First-principles data

Compound; Space group; Case; Functional; Remark; Electron affinity [eV]; experiment
chalcopyrite CuInS2(110); -; 7.8 Å thin film; PBEsol; -; 4.40; CuInS2 (chalcopyrite, I-42d): electron affinity 4.04 eV
BiSbSTe2; R3m; two-dimensional (2D) nanosheet, number of layers: 2; HSE06; doubtful; 5.68; -